Computed values

BiSbTe3 in P2/m, sheet, 2 layers / PBEsol+D3(BJ) / electron affinity: 4.46 eV
wurtzite BP in P63mc, (10-10) surface, 11.0 Å film / AM05 / electron affinity: 4.33 eV
SnO, substitutional In on the Sn site in a sheet, 25% In / DFT-r2SCAN (remark: doubtful) / work function: 4.79 eV
Pb₃S₂Se(001) surface in Immm, 19.0 Å film / DFT-PBEsol / surface energy: 0.49 J/m2
Al₂GaP₂As in Imm2 / PET-OMAD-S (machine-learned potential) / volume: 21.1 Å³/atom
WO3 in Pm-3m, neutral W vacancy, 32-atom cell / DFT-PBEsol (remark: doubtful) / largest spin moment on one atom: 0.513 μB
ordered Ga₀.₅Al₀.₅N(112̄0) surface in R3̄m, 5.9 Å film / DFT-PBE / mean distance to the nearest neighbour: 1.932 Å / distance between the film's outermost nuclei: 4.341 Å / shortest distance between two atoms: 1.905 Å
AgCuAl3 in P3m1 / DFT-PBEsol / volume: 16.0 Å³/atom
BaNCSCl(010) surface in P2₁/m, 9.2 Å film / DFT-PBEsol / calculated band gap: 3.96 eV
Ag4GeCS6 in Cm, (010) surface, 11.8 Å film / DFT-PBE / ionization energy: 5.46 eV
In4BrClI2 in Cm / DFT-PBEsol / mean distance from Cl to its 5 nearest neighbours: 3.095 Å / mean distance from Br to its 5 nearest neighbours: 3.149 Å
ZrNF in F-43m / DFT-HSE06 / calculated band gap: 4.69 eV